DFT results

DFT-PBEsol predicts that As₂BaCu₄ (space group R-3m, No. 166) (biaxially strained by -0.8% in the (0001) plane) has a density of states within about 0.2 eV of the Fermi level of 0.304 states/eV per atom, an energy relative to the unstrained cell of 1.528 meV/atom and a mean in-plane stress, positive in tension of -1.618 GPa.
M05-2X predicts that InGaV2O8 (space group P-1) has a calculated smallest direct gap of 6.714 eV.
DFT-HSE06 predicts that Sr3Al2O6 (space group I4/mmm) (+2.4% biaxial strain in the (100) plane) has a calculated smallest direct gap of 3.770 eV. Experiment gives unstrained Sr3Al2O6 (Pa-3) a band gap of 6.3 eV.
MACE-MPA-0 (machine-learned potential) gives CaPdSi (space group P2₁/c, No. 14) a shear modulus (Hill average) of 33.80 GPa, a Young's modulus (Hill average) of 85.32 GPa, a Poisson's ratio (Hill average) of 0.262, a longitudinal speed of sound in a polycrystal of 4.641 km/s, a transverse speed of sound in a polycrystal of 2.635 km/s and an elastic Debye temperature of 322.1 K.
DFT (LDA) predicts that Fe₂LaSn (space group P6₃/mmc, No. 194) (constrained to the LaFe₂Ge lattice) has a calculated band gap of 0.0 eV.
SevenNet-l3i5 (machine-learned potential) predicts that CdHg₂S₄Zn (space group P3m1, No. 156) has a volume of 25 Å³/atom.
r2SCANh gives As₂STe₂ (space group P2/m, No. 10) a calculated smallest direct gap of 0.632 eV.
DFT-r2SCAN gives Pd₃Si₄ (space group R-3m, No. 166) ((0001)-plane biaxial strain: +2.4%, cell clamped out of plane) a density of states within about 0.2 eV of the Fermi level of 0.321 states/eV per atom, an energy relative to the unstrained cell of 17.30 meV/atom and a mean in-plane stress, positive in tension of 6.935 GPa.